Ca₃Fe₃SbSi₂O₁₄ (P321, #150) / r²SCAN+U (remark: the magnetic order is undecided) / net magnetization 0.22 Bohr magnetons per atom
Hf8TlIn2PbB6N2 (P3m1) / DFT-r2SCAN / compression modulus 132 GPa